DFT results

TPSS run on MoN (space group P63/mmc), -2.4% (0001) biaxial strain finished: computed band gap = 0.00 eV [measured: unstrained MoN (hexagonal, ordered, P63mc): band gap 0 eV (a metal, no gap)]
GLLB-SC run on HfTi3O8 (space group Immm), +2.25% biaxial strain in the (001) plane, other dimensions held finished: computed band gap = 3.86 eV
GW (G0W0 from PBE) run on 2H-SnS2 (space group P-3m1), -1% uniaxial strain along [11-20] finished: computed band gap = 1.96 eV [measured: unstrained SnS2 (CdI2 type, P-3m1): band gap 2.22 eV (single crystal, 300 K, indirect, allowed transitions, optical absorption)]
DFT-r2SCAN run on Cd2Hg2SSeTe2 (space group Pmm2) (remark: doubtful: the gap is so narrow that the bands may be crossed or inverted) finished: computed band gap = 0.12 eV
HSE06@PBE run on Ba2HfPbO6 (space group P4/mmm) finished: computed band gap = 1.52 eV
DFT-PBEsol run on zinc-blende GaAs (space group F-43m), -1% (001) biaxial strain finished: computed band gap = 0.42 eV [measured: unstrained GaAs (F-43m): band gap 1.42 eV (300 K, bulk)]
PBE0 run on tetragonal PbTiO3, ε_biax = +1% in the (001) plane, all other strains zero finished: computed band gap = 3.97 eV
PBE0 run on HAlO2 (space group Pnnm) finished: computed band gap = 8.69 eV